First-principles data

compound	symmetry	method	sizes of the largest moments within atomic spheres (Cu) [μB]
C18H28CuN6O10	P-1	HSE06 hybrid DFT	0.70